DFT results

* cubic PtAl2 (platinum dialuminide) [Fm-3m], cubic fluorite phase, [221] tensile loading, zero lateral and shear stresses: r²SCAN d(Pt–Al) of the most stretched bond at tensile strain ε = 0% 2.554 Å, d(Pt–Al) of the most stretched bond at tensile strain ε = 1% 2.565 Å, d(Pt–Al) of the most stretched bond at tensile strain ε = 2.5% 2.583 Å, d(Pt–Al) of the most stretched bond at tensile strain ε = 5% 2.618 Å, d(Pt–Al) of the most stretched bond at tensile strain ε = 7.5% 2.655 Å, d(Pt–Al) of the most stretched bond at tensile strain ε = 10% 2.691 Å